First-principles data

[r2SCAN-D4/SMD//B3LYP-D4 with 12 explicit outer waters] aqueous half-reaction [VO2Cl2]⁻ + H2O + H⁺ + e⁻ ⇌ [VOCl2(OH)(H2O)]⁻ (remark: the method's mean absolute error on like measurements is 0.30 V): standard reduction potential E° versus the standard hydrogen electrode = 0.44 V
[rev-vdW-DF2] CH3CHCH* on Al/Sc-terminated Al3Sc(111): smallest bond length between C of the adsorbate and Al of the surface = 2.06 Å, smallest bond length between C of the adsorbate and Sc of the surface = 2.45 Å, longest C-H bond length in the adsorbate = 1.11 Å, d_max(C-C) within the adsorbate = 1.50 Å
[r2SCAN+rVV10] adsorbate-free Mo(110), surface Mo atom (bonded to 10 Mo, and to O of the adsorbate; 0.1 Å above the adsorbate-free surface's top heavy atom; one of 2 alike) beside intact adsorbed CoCp(CO)2, coverage 0.89 per nm²: min. Mo-Mo bond distance = 2.65 Å, longest Mo-Mo bond distance = 3.24 Å, substrate–adsorbate bond distance d(Mo–O) = 2.29 Å
[GGA-PBEsol] polar orthorhombic (Pca21) HfO2 with Gd on 6.25% of the cation sites and compensating vacancies on 1.56% of the O sites, stress-free, one quasi-random Hf30Gd2O63 cell (remark: not checked against measurements): unit-cell parameter a = 5.247 Å, lattice constant b = 5.036 Å, c = 5.074 Å
[r2SCAN+rVV10//rev-vdW-DF2] H-transfer step from adsorbed CH2NH2 to the W(110) surface, CH2NH2* → CHNH2* + H* (remark: not checked against measurements): reaction energy relative to isolated adsorbed species, without coadsorbate interactions = -0.55 eV
[r2SCAN-D4//ωB97X-D3(BJ)] gaseous Mo(NMe2)3, name: tris(dimethylamido)molybdenum: E_el(doublet) − E_el(quartet) = 0.53 eV
[LAK] interstitial H in a stack of orthorhombic Hf0.5Zr0.5O2 between TiN(111) electrodes, 1.8 Å from the electrode's outer plane at interface 1, 6.3×10¹³ per cm² (remark: one site in one model): number of electrons transferred from the defect to the electrode (Bader) = 0.16, atoms-in-molecules (AIM) net charge on the hydrogen atom = -0.71 e
[r2SCAN+rVV10] restructured a-InGaZnO4 with OH groups after adsorption of 6.9 HCl molecules per nm², 1.16 nm² cell (remark: a rebuilt layer, which a real surface needn't reach; from a provisional projection; one patch of a glass that a learned potential made): initial mean ICOHP of intact In–O backbonds, surface In later bonded to 1 added Cl = -3.54 eV, final-state average ICOHP of the unbroken back bonds to O of surface In atoms having 1 added Cl neighbors = -3.38 eV
[rev-vdW-DF2] reaction CNH2* → NH2* + C* on Si-terminated hexagonal MoSi2(10-11): r(C···N) of the scissile bond in the transition structure = 1.97 Å, absolute value of the transition-state imaginary frequency, frozen slab = 560 cm^-1, Bader charge on the adsorbate in the transition state (net) = -1.80 e, ZPE correction to the forward barrier = -0.06 eV
[transition-state theory on rev-vdW-DF2//r2SCAN+rVV10] Cu2O(100) with bridging OH at an areal density of 5.6/nm², standing in for copper's native oxide, tetrakis(dimethylamido)hafnium adsorbed on a full inhibitor layer of bis(dimethylamino)dimethylsilane (bound by SiMe2(NMe2)2 + H* → SiC4H12N* + C2H7N; 1.4 per nm²), less one molecule per cell,, 1.43 nm² cell (remark: not checked against measurements; with estimated vibrations): molecular desorption activation energy from the local Arrhenius slope at 250 °C = 1.10 eV, decadic logarithm of the molecular desorption rate constant in s⁻¹ at 150 °C = 9.2, decadic logarithm of the molecular desorption rate constant in s⁻¹ at 250 °C = 11.7
[ωB97X-D3(BJ)] gaseous LuF3, name: lutetium trifluoride: Hirshfeld charge q(Lu) = 1.11 e, Hirshfeld charge on each F atom = -0.37 e
[HSE] rutile TiO2 (space group P42/mnm), vacancy of O, charge 0, spin 1, about C1 symmetry, nucleus: O with 3 Ti at 1.88 to 2.03 Å, 2.03 Å from the atom with the most spin: ¹⁷O Fermi contact term = 3.01 MHz, ¹⁷O anisotropic HFCC A_aniso (A∥ = A_iso + 2A_aniso) = -1.35 MHz, Voronoi spin population of the atom = 0.014 electrons, s contribution to the site's PAW-sphere spin magnetisation = -0.001 electrons, l = 1 component of the spin population in the atom's PAW sphere = -0.008 electrons
[scalar-relativistic r2SCAN] an isolated pair of neutral Rh and Ag atoms, lowest electronic state found: energy of the second-lowest electron configuration found relative to the lowest at r = 1 Å = 0.14 eV, energy of the second-lowest electron configuration found relative to the lowest at r = 1.1 Å = 0.51 eV, energy of the second-lowest electron configuration found relative to the lowest at r = 1.2 Å = 0.08 eV, energy of the second-lowest electron configuration found relative to the lowest at r = 1.3 Å = 0.14 eV, energy of the second-lowest electron configuration found relative to the lowest at r = 1.4 Å = 0.18 eV, energy of the second-lowest electron configuration found relative to the lowest at r = 1.5 Å = 0.34 eV
[HSE06 on r2SCAN geometries] a-InGaZnO (In:Ga:Zn = 3:1:1), Zn atom (bonded to 4 O; to 5 O without the defect; 2.43 Å from the defect) at an O vacancy holding one H (charge +1; as H on metal; the missing O was bonded to 1 In and 3 Zn; nearest metals Zn at 2.0 Å, Zn at 2.1 Å, Zn at 2.4 Å, In at 2.5 Å and In at 3.0 Å) (remark: such values missed their lab check; a learned potential made the glass): ⁶⁷Zn NQCC (C_Q) = -20.7 MHz
[CCSD(T)//ωB97X-D3(BJ)] the gas-phase dissociative electron attachment e⁻ + Pt(CO)2(OH2) → Pt(CO)2⁻ + H2O (remark: not checked against measurements): thermochemical threshold at 0 K = -0.82 eV
[scalar-relativistic MP2] single gas-phase pair of neutral Ne and Tc atoms, lowest electronic state found, head-on collision, by centre-of-mass energy (remark: not checked against measurements): distance of closest approach at 1 eV = 2.140 Å, distance of closest approach at 3 eV = 1.794 Å, distance of closest approach at 10 eV = 1.474 Å, distance of closest approach at 30 eV = 1.204 Å, distance of closest approach at 100 eV = 0.910 Å, distance of closest approach at 300 eV = 0.680 Å
[GGA-PBEsol] wurtzite AlN doped with 33.3% In on the cation sites, (0001) film at +3% biaxial strain, one quasi-random Al32In16N48 cell, single domain (remark: not checked against measurements): elastic constant C11 = 268 GPa, elastic constant C12 = 90 GPa, elastic constant C13 = 95 GPa, elastic constant C33 = 248 GPa, elastic constant C44 = 89 GPa
[r²SCAN] a-InGaZnO (In:Ga:Zn = 1:1:2), O atom (bonded to 2 In and 2 Zn; 2.88 Å from the defect) at interstitial H (charge +1; as a hydroxyl; nearest metals Zn at 2.4 Å, Zn at 2.6 Å, Zn at 2.9 Å, In at 2.9 Å and In at 3.4 Å) (remark: such values missed their lab check; a learned potential made the glass; the sign means little, as η is near 1): ¹⁷O C_Q = -1.75 MHz, electric field gradient asymmetry parameter = 0.92
[r²SCAN] amorphous oxide of In and Ga in the atomic ratio 1:1, 12 O atoms (those within 4 Å of the defect) at an O vacancy (charge +2; the missing O was bonded to 2 In and 1 Ga; nearest metals In at 2.1 Å, Ga at 2.5 Å, In at 2.6 Å, In at 3.2 Å and In at 3.3 Å) (remark: not checked against measurements; a learned potential made the glass; includes a lasting rearrangement of the glass; without the cell's charged background, about 0.2 eV higher per unit of positive charge): mean initial-state O 1s core-level shift (CLS) in binding energy vs. the same atoms without the defect = 0.20 eV
[PBE0-D3(BJ)//ωB97X-D3(BJ)] gas-phase MoO2ClBr fragmenting into MoOClBr and atomic oxygen (remark: not checked against measurements): dissociation energy at 0 K = 5.84 eV
[HSE06-D3(BJ)//r2SCAN+rVV10] H:Si0.5Ge0.5(100)-2×1 (two H per dimer, one on each atom), reaction Si-H* + Ti(OiPr)4 → Si-Ti(OiPr)3* + iPrOH (ligand exchange on a hydrogen-ended surface), 1.22 nm² cell (remark: not checked against measurements; crowded by its periodic images; one random arrangement of the alloy): activation energy from the adsorbed state = 1.12 eV, relative energy of the transition state (zero = separated reactants) = 0.12 eV, reverse activation barrier measured from the adsorbed final state = 0.43 eV
[r2SCAN-D4//ωB97X-D3(BJ)] electron-impact cracking of TaF5(CO) gas to TaF4(CO)⁺ + F + 2e⁻ (remark: not checked against measurements): thermochemical threshold at 0 K = 13.23 eV
[transition-state theory on optB88-vdW//r2SCAN+rVV10] amorphous SiO2 with 4.1 OH/nm², (cyclopentadienyl)tris(dimethylamido)hafnium adsorbed on a full inhibitor layer of methanesulfonic acid (bound by MeSO3H + OH* → CH3SO3* + H2O; 3.4 per nm²), less one molecule per cell,, 1.45 nm² cell, gas at 10 Pa (remark: not checked against measurements; one patch of a glass that a learned potential made; the slab has a lower form; with estimated vibrations): log10 of the equilibrium fractional coverage by the intact molecule at 250 °C, ignoring reactions = -6.1
[B2GP-PLYP-D3(BJ)//ωB97X-D3(BJ)] gaseous InMe3(NMe3), name: trimethyl(trimethylamine)indium (remark: not checked against measurements): IE_v = 8.27 eV, IE_ad = 7.27 eV